Calculated properties

As measured, ZnO (P63mc) has a formation enthalpy of -350 kJ/mol (wurtzite, 300 K). With PBE, we obtain for zinc(II) oxide a formation energy per atom of -1.44 eV atom⁻¹.
Calculations on IrPtS2Te2 [Cm, No. 8] ((001) in-plane biaxial strain of +1.5%) with PBE+D3(BJ) yield a unit-cell parameter a of 11.87 angstrom, a lattice parameter b of 3.831 angstrom, a cell length c of 6.523 angstrom, a ρ of 9.627 g cm⁻³, a ⟨dNN⟩ of 2.503 angstrom and a shortest Te–neighbor distance in the first coordination shell of 2.597 angstrom.